First-principles data

crystal, system, theory, remark, result
wurtzite aluminum nitride, "substitutional Si on the Al site, in the q = +1 charge state", DFT (r2SCAN), -, distance from Si to N (the 4 nearest N) 1.78 Å; stretching force constant between Si and N (the 4 nearest N) 11.7 eV/Å²
"ruthenium (10-10) surface, bare before adsorption, with 26.2 × 10¹⁴ O atoms/cm² adsorbed", "removal of one surface atom as Ru(g), 0.92 nm² slab cell", rev-vdW-DF2//r2SCAN+rVV10, "not checked against measurements; a rebuilt layer, which a real surface needn't reach; an upper bound; its electronic state is in doubt; r2SCAN+rVV10's magnetism here may be an artefact", "removal energy (at the easiest site found, with any ligands taken from the surface) 7.55 eV"